Relaxed structures from a DFT study of the aqueous cleavage of the Al-N bond of AlF2(H2O)-NHAl(OH)2(H2O) (a cluster model of AlN) by OH⁻; 3 further explicit waters, hydrolysis

They can include metastable forms and fragments. Learned potentials proposed many of the starting structures.

The reactants' complex (2 Al, 2 F, 14 H, 1 N and 8 O atoms, charge -1, singlet), relaxed in B3LYP-D4 in a continuum of water:
27
pbc="F F F"
O -0.349 1.58 -1.225
Al -1.209 1.316 0.284
O -1.534 2.94 0.869
O -2.642 0.287 0.106
N -0.176 0.352 1.585
Al 1.378 -0.72 1.148
O 1.924 -1.024 -0.529
F 2.035 -1.597 2.496
F 2.472 0.692 1.377
O 0.185 -2.316 0.883
O 0.169 -0.936 -2.499
O 2.135 2.553 -0.583
O -1.739 -2.058 -0.875
H -0.197 0.798 -1.789
H -1.957 3.03 1.733
H -2.16 -1.222 -0.536
H -3.359 0.632 -0.443
H -0.84 -0.224 2.113
H 0.155 1.054 2.256
H 2.597 -0.389 -0.813
H -0.183 -2.693 1.697
H 0.885 -1.032 -1.802
H 0.565 -1.203 -3.341
H 1.241 2.246 -0.876
H 2.345 1.934 0.149
H -1.159 -1.748 -1.608
H -0.581 -2.252 0.224

The products' complex (2 Al, 2 F, 14 H, 1 N and 8 O atoms, charge -1, singlet), relaxed in B3LYP-D4 in a continuum of water:
27
pbc="F F F"
O -0.851 3.389 -0.036
Al -0.691 1.662 -0.223
O -1.252 0.772 1.174
O 0.912 1.093 -0.701
N -1.883 1.254 -1.7
Al -0.79 -2.315 -0.869
O 0.841 -1.686 -0.919
F -1.515 -1.968 0.657
F -0.68 -4.016 -1.007
O 0.609 1.146 3.185
O -1.897 -1.616 -2.039
O 2.381 -2.22 1.214
O 2.678 0.571 1.36
H -0.295 3.837 0.614
H -1.359 -0.192 1.08
H 1.345 1.526 -1.45
H 2.086 0.799 0.602
H -2.842 1.576 -1.532
H 0.91 -0.704 -0.905
H 1.776 -2.091 0.429
H -0.113 1.013 2.524
H -1.931 0.225 -1.869
H -1.732 -1.796 -2.974
H 2.66 -0.413 1.377
H 1.797 -2.501 1.935
H 1.418 0.968 2.655
H -1.582 1.686 -2.58
